r2SCAN predicts that Ta4Mo2C5 (C2) has a density of 12.50 g/cm³, a mean distance to the nearest neighbour of 2.125 Å, a lattice constant a of 5.399 Å, a lattice constant b of 9.492 Å, a lattice constant c of 5.379 Å and a β of the conventional cell of 109.9 °.
HSE12s predicts that W4Mo2C3 (Cm) has a density of states within about 0.4 eV of the Fermi level of 0.480 states/eV per atom.